Calculations on the complex formed by a boron monovacancy and carbon replacing boron in boron nitride in F4̄3m, cubic (charge +1, spin 3/2, about Cs symmetry, nucleus: B with 4 N at 1.53 to 1.57 Å, 3.08 Å from the atom with the most spin, mean of 2 alike) with DD-PBE0 on HSE06 geometries (remark: the sign means little, as η is near 1) yield a ¹¹B quadrupolar coupling constant CQ of 0.23 MHz.